Computed values

Crystal  Space group  Functional  Remark  Hole mass (harmonic mean over directions) [m_e]
Fr5Br2I3  #12  r²SCAN  doubtful  1.927
Hf2ZrTi2S10  #12  r2SCAN+D3(BJ)  -  0.652